Calculated properties

crystal	case	functional	remark	Bi 4f7/2 binding energy (referenced to the vacuum level of the adsorbate-free surface, calibrated to one measured line) [eV]
α-cristobalite SiO2(101) slab with single (Q3) silanols at a coverage of 4.9 nm⁻²	Bi atom (in C6H18BiClSbSi2; bonded to Cl and Sb, and to O of the surface) of the adsorbed product of the step O-BiCl2* + Sb(SiMe3)3 → O-BiCl(Sb(SiMe3)2)* + SiMe3Cl (earlier: BiCl3 binds at O-H and loses Cl as HCl), coverage 0.61 per nm²	HSE06 ΔSCF on r²SCAN+rVV10 geometries	its lab check passed, but had no case like this; its calibration, in a metal, may not carry over; the product may have lower forms; less sure, as electrons probably drifted into a level that the hole pulls down	164.60